DFT results

intermetallic Al3Ir [P63/mmc], suspended 0.56 nm diameter [10-10]-oriented nanowire, Al9Ir3 per period, 12 atoms in total by RPBE on rescaled r²SCAN geometries (remark: partly reconstructed from the ideal cut) -> calculated band gap energy Eg 0.13 eV
β-Si3N4(0001) with 6.0 NH2 and 6.0 NH per nm², V atom (in Cl2OV; bonded to O and 2 Cl, and to N of the surface) of the adsorbed product of the step N-H* + VOCl3 → N-VOCl2* + HCl, coverage 0.67 per nm² by PBEsol ΔSCF on r²SCAN+rVV10 geometries (remark: its lab check passed, but had no case like this; its calibration, in a metal, may not carry over; the product may have lower forms; less sure, as electrons probably drifted into a level that the hole pulls down; less sure for a transition metal in a compound) -> EB(V 2p3/2) (adsorbate-free surface E_vac = 0, calibrated to one experimental line) 519.73 eV
Si–H oxidation in SiH(SiH3)2–H (Si cluster model) by H2O2(aq), microsolvated by 4 additional waters, etchant at 1 mol L⁻¹, alternative to the lowest-energy path found, oxidation in a single step by ωB97M-V/SMD//B3LYP-D4 (remark: this method missed its lab check; probably too high, as this functional overestimates saddles with a long O-O bond) -> Δ‡G at 25 °C (greatest increase from the reactants or any preceding local minimum) 177.8 kJ/mol
zircon-type HfSiO4, N-Si pair (N_{O}–Si_{Hf}), ground-state structure at each charge state q by HSE06 (remark: the supercell may bias an open shell's anisotropy; a charge isn't stable at this strain; not checked against measurements) -> E_form(ε = +1%) − E_form(ε = 0), uniaxial σ ∥ [100], q = 0, lowest-energy orientation 163 meV